First-principles data

Within r²SCAN, the ScMnAl2Si2(11-20) surface [P63/mmc, #194] is found to have a γ_surf of 1.48 J m-2.
The (110) surface of Ta24Os5Au3 [P4/mmm] was studied in r²SCAN, where its γ_surf equals 2.60 J m-2.
Within r2SCAN+rVV10, the ScZr2NbFe8(2 1 0) surface [P-4m2, #115] is found to have a γ_surf of 2.76 J m-2.
A (0 1 0) slab of B2O3 (boron oxide) [Cmc21, #36] was studied in r²SCAN, where its γ_surf equals 0.67 J m-2. As measured, B2O3 (phase not stated) has a mean surface energy of 0.096 J/m² (solid).
Within r²SCAN, the Ti3BO(0 1 0) surface [Pnma, #62] is found to have a γ_surf of 2.27 J m-2.
Within r²SCAN, the MnRu3(0001) surface [P63/mmc, #194] is found to have a γ_surf of 2.41 J m-2.
Within r2SCAN+rVV10, the (10-12) surface of Cr2Mn [P-3m1] is found to have a γ_surf of 2.27 J m-2.
the ThFe2(10-12) surface [P63/mmc, #194] was studied in r²SCAN, where its γ_surf equals 1.62 J m-2.
Within r²SCAN, the (015) surface of Er3Ni4Ge4 [Immm] (no spin) is found to have a γ_surf of 1.45 J m-2.
the spinel Lu2MgSe4(1 0 0) surface was studied in r²SCAN, where its γ_surf equals 0.58 J m-2.
Within r2SCAN+rVV10, a (1 3 1) slab of SiO2 (silica) [Cmc21, #36] (remark: may be polar) is found to have a γ_surf of 1.82 J m-2. Experimentally, SiO2 (amorphous) has a mean surface energy of 0.26 J/m² (296 K, total surface energy, anhydrous, heat of solution).
The (001) surface of NbO(AsO4) [P4/n] was studied in r²SCAN, where its γ_surf equals 0.40 J m-2.
Within r2SCAN+rVV10, the TaSiN2H(01-13) surface [P3m1, #156] (remark: may be polar) is found to have a γ_surf of 2.07 J m-2.
the tau4-FeAl3Si2(0 0 1) surface [Pbcn, #60] (no spin) was studied in r²SCAN, where its γ_surf equals 1.43 J m-2.
The (301) surface of KNaMoO4 [Pnma] was studied in r²SCAN, where its γ_surf equals 0.34 J m-2.
the Fe4Rh3Ir9(1 1 2) surface [P-42m, #111] was studied in r²SCAN, where its γ_surf equals 2.78 J m-2.